* La6In2Sb (P-62m), (10-10) surface, 15.1 Å film: GGA-PBEsol WF 3.0 eV
* PdCu3 (I4/mmm), (100) surface, 7.4 Å film: r2SCAN+SOC WF 4.7 eV